Calculated properties

DFT-LDA predicts that Hf2ZrMoN4 (space group No. 187) (P-6m2 ordering, 14% unlike pairs) has a density of states within about 0.4 eV of the Fermi energy of 0.429 states/eV per atom.
DFT (PBE) predicts that WMo5N6 (space group C2/m) has a cell length a of 14.87 angstrom, a unit cell dimension b of 2.857 angstrom, a c-axis length of 5.709 angstrom, a D_calc of 10.23 g/cm3, a nearest-neighbor distance averaged over all atoms of 2.174 angstrom and a lattice angle β of the conventional cell of 90.03 degrees.
DFT (PBE) gives YGaAl2O6 (space group No. 155) (biaxially strained by +1% in the (0001) plane) a cell length a of 5.218 angstrom, a c-axis length of 27.37 angstrom, a D_calc of 4.764 g/cm3, a nearest-neighbor distance averaged over all atoms of 1.965 angstrom, a shortest O–neighbor distance in the first coordination shell of 1.901 angstrom and a first-shell O bond distance (max.) of 2.416 angstrom.
DFT (PBEsol) gives KScSn2O6 (space group No. 123) a formation energy per atom of -1.9 eV atom⁻¹.